Simulation summary

Formula & Space group & System & Method & Remark & Result \\
\hline
β-Si$_3$N$_4$ & - & V$_{\mathrm{Si}}$–O$_{\mathrm{i}}$ pair, in its lowest form at each charge & HSE06 hybrid DFT & the supercell may bias an open shell's anisotropy; not checked against measurements & change in formation energy at a hydrostatic volume change of -1.5% (charge -3, Fermi level at the valence band top) 179 meV; change in formation energy at a hydrostatic volume change of +1.5% (charge -3, Fermi level at the valence band top) -205 meV; change in formation energy at -2% biaxial strain in the (001) plane (charge -3, Fermi level at the valence band top) 150 meV; change in formation energy at +2% biaxial strain in the (001) plane (charge -3, Fermi level at the valence band top) -389 meV; change in formation energy at -1% strain under uniaxial stress along [100] in the most favourable orientation (charge -3, Fermi level at the valence band top) -16 meV; change in formation energy at +1% strain under uniaxial stress along [100] in the most favourable orientation (charge -3, Fermi level at the valence band top) -91 meV \\
MgO & Fm-3m & Zr on Mg's site, in its lowest form at each charge & HSE06 hybrid DFT & the supercell may bias an open shell's anisotropy; not checked against measurements & change in formation energy at a hydrostatic volume change of -1.5% (charge +1, Fermi level at the valence band top) 149 meV; change in formation energy at a hydrostatic volume change of +1.5% (charge +1, Fermi level at the valence band top) -141 meV; change in formation energy at -2% biaxial strain in the (001) plane in the most favourable orientation (charge +1, Fermi level at the valence band top) 319 meV; change in formation energy at +2% biaxial strain in the (001) plane in the most favourable orientation (charge +1, Fermi level at the valence band top) -268 meV; change in formation energy at -1% strain under uniaxial stress along [110] in the most favourable orientation (charge +1, Fermi level at the valence band top) 89 meV; change in formation energy at +1% strain under uniaxial stress along [110] in the most favourable orientation (charge +1, Fermi level at the valence band top) -34 meV \\
α-quartz SiO$_2$ & - & Au$_{\mathrm{i}}$, in its lowest form at each charge & HSE06 hybrid DFT & a doubtful state; not checked against measurements & change in formation energy at a hydrostatic volume change of -1.5% (charge -1, Fermi level at the valence band top) 155 meV; change in formation energy at a hydrostatic volume change of +1.5% (charge -1, Fermi level at the valence band top) -156 meV; change in formation energy at -2% biaxial strain in the (001) plane (charge -1, Fermi level at the valence band top) 501 meV; change in formation energy at -1% strain under uniaxial stress along [100] in the most favourable orientation (charge -1, Fermi level at the valence band top) 114 meV; change in formation energy at +1% strain under uniaxial stress along [100] in the most favourable orientation (charge -1, Fermi level at the valence band top) -149 meV \\
monoclinic ZrO$_2$ & P2$_1$/c, No. 14 & H$_{\mathrm{i}}$–O$_{\mathrm{i}}$ pair, in its lowest form at each charge & HSE06 hybrid DFT & the pair may not be bound; not checked against measurements & change in formation energy at a hydrostatic volume change of -1.5% (charge -3, Fermi level at the valence band top) 167 meV; change in formation energy at a hydrostatic volume change of +1.5% (charge -3, Fermi level at the valence band top) -101 meV; change in formation energy at -2% biaxial strain in the (001) plane (charge -3, Fermi level at the valence band top) 393 meV; change in formation energy at +2% biaxial strain in the (001) plane (charge -3, Fermi level at the valence band top) -218 meV; change in formation energy at -1% strain under uniaxial stress along [100] (charge -3, Fermi level at the valence band top) 108 meV; change in formation energy at +1% strain under uniaxial stress along [100] (charge -3, Fermi level at the valence band top) -94 meV \\